Q: What does RPBE on r2SCAN+rVV10 geometries give for a short-circuited Mo(110)/ZrO2(001)/Mo(110) capacitor with a polar Pca2_1 film (8 cation planes thick, bcc Mo strained to fit the film, abrupt single-domain model, polarization counted from cubic fluorite, with 1 O added for each outermost cation at its top interface) (remark: not checked against measurements; such voltages were far off in lab checks, mostly with the wrong sign)?
A: The built-in voltage Vbi (top minus bottom electron barrier, D = 0) is 0.14 V.

Q: What does LDA on r2SCAN+rVV10 geometries give for a shorted capacitor of polar (Pca21) Hf0.5Zr0.5O2 (001) between Ti-ended TiN(111) electrodes (8 cation planes thick, ordered alloy, rock-salt TiN strained to fit the film, abrupt single-domain model, polarization counted from cubic fluorite, with 1/2 N added for each outermost cation at its top interface) (remark: not checked against measurements; a band edge is near the Fermi level in r2SCAN+rVV10, so carriers may spill into the film; electrons in the film probably pin an interface's barrier; such voltages were far off in lab checks, mostly with the wrong sign)?
A: The built-in voltage Vbi (top minus bottom electron barrier, D = 0) is 0.17 V.

Task: estimate the TASK on r2SCAN+rVV10 geometries result for a short-circuited W(110)/HfO2(001)/W(110) capacitor with a polar Pca2_1 film (8 cation planes thick, bcc W strained to fit the film, abrupt single-domain model, polarization counted from cubic fluorite, with 1/2 O added and 1/2 H added for each outermost cation at its top interface) (remark: not checked against measurements; such voltages were far off in lab checks, mostly with the wrong sign).
Answer: built-in voltage Vbi (top minus bottom electron barrier, D = 0) 0.00 V

Task: estimate the r2SCAN+rVV10 result for a short-circuited Mo(110)/Hf0.5Zr0.5O2(001)/Mo(110) capacitor with a polar Pca2_1 film (8 cation planes thick, ordered alloy, bcc Mo strained to fit the film, abrupt single-domain model, polarization counted from cubic fluorite, with 1/2 H added for each outermost cation at its top interface) (remark: not checked against measurements; such voltages were far off in lab checks, mostly with the wrong sign).
Answer: built-in voltage Vbi (top minus bottom electron barrier, D = 0) 0.15 V

Task: estimate the r2SCAN+rVV10 result for the TiN/Al0.67Sc0.33N/TiN stack in short circuit ((0001)-oriented wurtzite film, Ti-terminated (111) electrodes) (8 cation planes thick, ordered alloy with zigzag chains of the rarer cation, rock-salt TiN strained to fit the film, abrupt single-domain model, with Sc in place of all the outermost cations at its top interface) (remark: not checked against measurements; the electrode is strained by up to 5.6%; carriers spilled into the film in r2SCAN+rVV10, so barriers and fields reflect a pinned band edge, not the interface; such voltages were far off in lab checks, mostly with the wrong sign).
Answer: built-in voltage Vbi (top minus bottom electron barrier, D = 0) -0.71 V

Q: What does PBEsol on r2SCAN+rVV10 geometries give for a (001)-oriented ferroelectric PbTiO3 film (P4mm) sandwiched between short-circuited VN(001) electrodes (16 cation planes thick, ending in TiO2 below and PbO above, rock-salt VN strained to fit the film, abrupt single-domain model) (remark: not checked against measurements; the electrode is strained by up to 5.3%; sensitive to spin; carriers spilled into the film in r2SCAN+rVV10, so barriers and fields reflect a pinned band edge, not the interface; electrons in the film probably pin an interface's barrier; sensitive to the k-mesh; such voltages were far off in lab checks, mostly with the wrong sign)?
A: The built-in voltage Vbi (top minus bottom electron barrier, D = 0) is -0.03 V.